Calculated properties

[r2SCAN meta-GGA] amorphous In-Ga-Zn oxide (In:Ga:Zn = 3:1:1), In atom (bonded to 6 O; 3.85 Å from the defect) at an O vacancy (charge 0; the missing O was bonded to 2 In and 2 Zn; nearest metals Zn at 1.4 Å, Zn at 1.5 Å, In at 2.4 Å, In at 2.6 Å and Zn at 3.6 Å) (remark: such values missed their lab check, which had only other elements; a learned potential made the glass): quadrupole coupling constant C_Q of ¹¹⁵In = 147 MHz, quadrupole asymmetry parameter η = 0.02
[HSE06 on r2SCAN geometries] amorphous In-Zn-O with In:Zn = 5:1, In atom (bonded to 5 O; 3.23 Å from the defect) at two interstitial H from a split H2 (charge 0; as one H on metal and a hydroxyl; the metals nearest to either H are In at 1.8 Å, Zn at 2.3 Å, In at 2.6 Å, In at 2.8 Å and In at 3.2 Å) (remark: such values missed their lab check, which had only other elements; a learned potential made the glass): quadrupole coupling constant C_Q of ¹¹⁵In = 224 MHz
[r2SCAN meta-GGA] amorphous In-Ga oxide (In:Ga = 2:1), In atom (neighbours O at 2.08, 2.14, 2.17, 2.17, 2.24 and 2.29 Å; nearest metal Ga at 3.23 Å; 2.13 Å from the defect) at an O vacancy (charge +2; the missing O was bonded to 3 In; nearest metals In at 1.8 Å, In at 2.1 Å, In at 2.5 Å, In at 3.3 Å and Ga at 3.3 Å) (remark: such values missed their lab check, which had only other elements; a learned potential made the glass; includes a lasting rearrangement of the glass): quadrupole coupling constant C_Q of ¹¹⁵In = -177 MHz, quadrupole asymmetry parameter η = 0.27
[r2SCAN meta-GGA] amorphous multicomponent oxide with In, Ga and Zn cations in a mole ratio of 5:1:6, In atom (bonded to 5 O and 1 H; to 6 O without the defect; 2.01 Å from the defect) at an O vacancy holding one H (charge +1; as H on metal; the missing O was bonded to 3 In; nearest metals In at 2.1 Å, In at 2.3 Å, In at 2.5 Å, Zn at 3.4 Å and In at 3.5 Å) (remark: such values missed their lab check, which had only other elements; a learned potential made the glass): quadrupole coupling constant C_Q of ¹¹⁵In = -307 MHz, quadrupole asymmetry parameter η = 0.32
[r2SCAN meta-GGA] amorphous multicomponent oxide with In, Ga and Zn cations in a mole ratio of 10:1:1, In atom (bonded to 5 O and 1 H; to 6 O without the defect; 2.10 Å from the defect) at an O vacancy holding two H (charge +2; as one H on metal and a hydroxyl; the missing O was bonded to 3 In and 1 Ga; nearest metals Ga at 1.8 Å, In at 2.2 Å, In at 2.5 Å, In at 2.8 Å and In at 3.6 Å) (remark: such values missed their lab check, which had only other elements; a learned potential made the glass; includes a lasting rearrangement of the glass): quadrupole coupling constant C_Q of ¹¹⁵In = -152 MHz, quadrupole asymmetry parameter η = 0.76
[HSE06 on r2SCAN geometries] a-In2O3, In atom (bonded to 6 O at 2.06 to 2.31 Å), defect-free, melt-quenched sample 5 (remark: such values missed their lab check, which had only other elements; a learned potential made the glass): quadrupole coupling constant C_Q of ¹¹⁵In = 149 MHz
[LAK on r2SCAN geometries] amorphous multicomponent oxide with In, Ga and Zn cations in a mole ratio of 2:1:3, In atom (bonded to 6 O; 3.93 Å from the defect) at an O vacancy holding one H (charge +1; as H on metal; the missing O was bonded to 1 Ga and 3 Zn; nearest metals Zn at 1.8 Å, Zn at 2.0 Å, Zn at 2.3 Å, Ga at 2.9 Å and Zn at 3.4 Å) (remark: such values missed their lab check, which had only other elements; a learned potential made the glass): quadrupole coupling constant C_Q of ¹¹⁵In = -356 MHz
[r2SCAN meta-GGA] amorphous multicomponent oxide with In, Ga and Zn cations in a mole ratio of 5:1:3, In atom (bonded to 5 O at 2.05 to 2.41 Å), defect-free, melt-quenched sample 6 (remark: such values missed their lab check, which had only other elements; a learned potential made the glass): quadrupole coupling constant C_Q of ¹¹⁵In = -246 MHz, quadrupole asymmetry parameter η = 0.64